r2SCAN with spin–orbit coupling run on Rb₂SrCr₂O₈ [R-3m], conduction electrons finished: thermoelectric power at 600 K and a carrier density of 1e+18 cm⁻³ = -795 μV K⁻¹, thermoelectric power at 600 K and a carrier density of 1e+19 cm⁻³ = -596 μV K⁻¹, thermoelectric power at 600 K and a carrier density of 1e+20 cm⁻³ = -398 μV K⁻¹, thermoelectric power at 600 K and a carrier density of 1e+21 cm⁻³ = -200 μV K⁻¹
r2SCAN+U run on chromium oxide hydroxide [Pmn2₁] finished: √⟨u_a²⟩ of H at 298 K = 0.131 Å, rms displacement of H along the b axis at 298 K = 0.114 Å, square root of the c-axis mean-square displacement (MSD) of H at 298 K = 0.114 Å
r2SCAN with spin–orbit coupling run on InGa₇As₈ [F-43m], hole carriers (remark: The undoped crystal's own electrons and holes change the coefficient by 10 μV/K or more up to 10¹⁸ per cm³ at 900 K, and the second set's often at heavier doping and lower temperature too. Those values hang on the gap, and on giving electrons and holes the same relaxation time. r2SCAN usually makes a gap too narrow. HSE06 gives these bands a gap of 1.00 eV) finished: thermoelectric power at 300 K and a carrier density of 1e+18 cm⁻³ = 443 μV K⁻¹, thermoelectric power at 300 K and a carrier density of 1e+19 cm⁻³ = 251 μV K⁻¹, thermoelectric power at 300 K and a carrier density of 1e+20 cm⁻³ = 102 μV K⁻¹, thermoelectric power at 300 K and a carrier density of 1e+21 cm⁻³ = 40 μV K⁻¹
r2SCAN+rVV10 run on GeP₂Se₆ [R3], T = 300 K finished: lattice thermal conductivity κ_L = 2.6 W/m·K, κ_L (isotopically pure) = 2.6 W/m·K, lattice thermal conductivity at a grain size of 100 nm = 1.7 W/m·K, thermal diffusivity of the lattice = 1.7 mm²/s, C_V = 1.53 MJ/(m³ K), heat-capacity-weighted mean anharmonic linewidth relative to frequency (%) = 1.7
r2SCAN with spin–orbit coupling run on Sr₄Bi₂O [P2₁/m], hole carriers (remark: The undoped crystal's own electrons and holes change the coefficient by 10 μV/K or more up to 10¹⁹ per cm³ at 600 K and up to 10²⁰ at 900 K, and the second set's often at heavier doping and lower temperature too. Those values, of which some even have their sign reversed, hang on the gap, and on giving electrons and holes the same relaxation time. r2SCAN usually makes a gap too narrow. HSE06 gives these bands a gap of 0.14 eV) finished: thermoelectric power at 300 K and a carrier density of 1e+18 cm⁻³ = 332 μV K⁻¹, thermoelectric power at 300 K and a carrier density of 1e+19 cm⁻³ = 178 μV K⁻¹, thermoelectric power at 300 K and a carrier density of 1e+20 cm⁻³ = 80 μV K⁻¹, thermoelectric power at 300 K and a carrier density of 1e+21 cm⁻³ = 26 μV K⁻¹
r2SCAN with spin–orbit coupling run on BiCuO₃ [Pnma] (remark: The undoped crystal's own electrons and holes change the coefficient by 10 μV/K or more up to 10¹⁸ per cm³ at 600 K and up to 10²⁰ at 900 K, and the second set's often at heavier doping and lower temperature too. Those values, of which some even have their sign reversed, hang on the gap, and on giving electrons and holes the same relaxation time. r2SCAN usually makes a gap too narrow. HSE06 gives these bands a gap of 1.58 eV) finished: S (undoped, τ ∝ 1/DOS, 600 K) = -49 μV K⁻¹, S (undoped, τ ∝ 1/DOS, 900 K) = -27 μV K⁻¹
HSE06 with spin–orbit coupling run on α-magnesium pyrovanadate, hole carriers (remark: The holes are so heavy that they may hop rather than move in bands, which the calculation assumes) finished: thermoelectric power at 600 K and a carrier density of 1e+18 cm⁻³ = 770 μV K⁻¹, thermoelectric power at 600 K and a carrier density of 1e+19 cm⁻³ = 572 μV K⁻¹, thermoelectric power at 600 K and a carrier density of 1e+20 cm⁻³ = 374 μV K⁻¹, thermoelectric power at 600 K and a carrier density of 1e+21 cm⁻³ = 179 μV K⁻¹
HSE06 with spin–orbit coupling run on caesium zirconate [Cmcm], conduction electrons finished: thermoelectric power at 900 K and a carrier density of 1e+18 cm⁻³ = -677 μV K⁻¹, thermoelectric power at 900 K and a carrier density of 1e+19 cm⁻³ = -479 μV K⁻¹, thermoelectric power at 900 K and a carrier density of 1e+20 cm⁻³ = -284 μV K⁻¹, thermoelectric power at 900 K and a carrier density of 1e+21 cm⁻³ = -106 μV K⁻¹
DFT (r2SCAN) run on Ce3BeCrS7 [P63], at 300 K finished: phonon frequency below which 50% of the heat is carried = 40 1/cm, phonon frequency below which 90% of the heat is carried = 150 1/cm
HSE06 with spin–orbit coupling run on full-Heusler Ba₂AuSb finished: thermopower S (undoped, T = 600 K) = -146 μV K⁻¹, thermopower S (undoped, T = 900 K) = -67 μV K⁻¹
DFT (r2SCAN) run on C54 titanium disilicide [Fddd] finished: percent a-axis strain at 1% volumetric strain = 0.34, Δb/b (%) per 1% ΔV/V = 0.41, axial strain ε_c (%) at a volume strain of 1% = 0.25
r2SCAN with spin–orbit coupling run on NiGeS₃ [C2/m], conduction electrons (remark: The undoped crystal's own electrons and holes change the coefficient by 10 μV/K or more up to 10¹⁸ per cm³ at 900 K, and the second set's often at heavier doping and lower temperature too. Those values hang on the gap, and on giving electrons and holes the same relaxation time. r2SCAN usually makes a gap too narrow) finished: thermoelectric power at 300 K and a carrier density of 1e+18 cm⁻³ = -532 μV K⁻¹, thermoelectric power at 300 K and a carrier density of 1e+19 cm⁻³ = -336 μV K⁻¹, thermoelectric power at 300 K and a carrier density of 1e+20 cm⁻³ = -159 μV K⁻¹, thermoelectric power at 300 K and a carrier density of 1e+21 cm⁻³ = -70 μV K⁻¹
HSE06 with spin–orbit coupling run on tungsten(VI) oxide [Cmcm], conduction electrons finished: thermoelectric power at 600 K and a carrier density of 1e+18 cm⁻³ = -584 μV K⁻¹, thermoelectric power at 600 K and a carrier density of 1e+19 cm⁻³ = -391 μV K⁻¹, thermoelectric power at 600 K and a carrier density of 1e+20 cm⁻³ = -224 μV K⁻¹, thermoelectric power at 600 K and a carrier density of 1e+21 cm⁻³ = -79 μV K⁻¹
DFT (r2SCAN) run on Y₅Ru₂O₁₂ [C2/m] (remark: without LO-TO splitting) finished: top zone-centre optical mode = 733 1/cm
DFT (r2SCAN) run on InAl₇N₈ [Cm] finished: effective LO phonon energy ħω_LO = 105 meV
DFT (r2SCAN) run on YZnAsO [P4/nmm] finished: F_vib(50 K) = 40 meV atom⁻¹, F_vib(100 K) = 37 meV atom⁻¹, F_vib(200 K) = 20 meV atom⁻¹, F_vib(298 K) = -6 meV atom⁻¹, F_vib(600 K) = -129 meV atom⁻¹, F_vib(1000 K) = -349 meV atom⁻¹